Computed values

In2AlAs3 (#6) (+2.4% axial strain along [100] at fixed cross-section) was studied in r2SCAN, where its hole mass (harmonic mean over directions) equals 0.104 m_e, its energy relative to the unstrained cell equals 5.227 meV/atom and its uniaxial stress, positive in tension equals 2.623 GPa.